First-principles data

1. rhombohedral Nb₃Ta₄ [R3̄m, no. 166]: DFT (PBEsol) elastic stiffness c33 262.2 GPa, elastic stiffness c44 60.10 GPa, isotropic Poisson ratio (VRH) 0.370, v_L (polycrystal) 4.481 km/s, transverse sound velocity v_t of the polycrystalline aggregate 2.033 km/s, Debye temperature derived from elastic moduli 262.3 K
2. trigonal Eu₂O₂S [P3̄m1, no. 164], (101̄1) surface, 11.9-Å-thick slab: HISS largest local spin magnetic moment μ_spin 5.948 Bohr magnetons
3. tetragonal Ru₂Ti₃ [P4/mmm, no. 123], (101) surface, 11.9-Å-thick slab: HSE06 hybrid DFT work function 3.69 eV
4. SiBiTe₃, isolated sheet: r2SCAN meta-GGA IP 5.54 eV